DFT results

Q: What does DFT-HSE06 give for Cr replacing Ga (Cr$_\text{Ga}$) in gallium arsenide (lowest-energy configuration for each charge state)?
A: The diagonal component of the isotropic elastic dipole tensor, P$_{11}$ = P$_{22}$ = P$_{33}$ (charge state +1, E$_{F}$ at VBM, positive for lattice expansion) is 0.7 eV.

Task: estimate the DFT-r2SCAN result for Sb replacing Zn (Sb$_\text{Zn}$) in zinc telluride (lowest-energy configuration for each charge state) (remark: not checked against measurements).
Answer: diagonal component of the isotropic elastic dipole tensor, P$_{11}$ = P$_{22}$ = P$_{33}$ (charge state +2, E$_{F}$ at VBM, positive for lattice expansion) 9.9 eV

Q: What does DD-r2SCAN give for Ru replacing Ga (Ru$_\text{Ga}$) in gallium phosphide (lowest-energy configuration for each charge state) (remark: not checked against measurements)?
A: The diagonal component of the isotropic elastic dipole tensor, P$_{11}$ = P$_{22}$ = P$_{33}$ (charge state +1, E$_{F}$ at VBM, positive for lattice expansion) is -1.8 eV.

Task: estimate the DFT-r2SCAN result for Sn replacing Zn (Sn$_\text{Zn}$) in cubic zinc sulfide (lowest-energy configuration for each charge state) (remark: not checked against measurements).
Answer: isotropic elastic dipole in charge state 0 (positive for lattice expansion) 10.9 eV

Task: estimate the DFT-HSE06 result for a substitutional Os impurity (Os$_\text{Ge}$) in germanium (lowest-energy configuration for each charge state).
Answer: isotropic elastic dipole in charge state 0 (positive for lattice expansion) -1.6 eV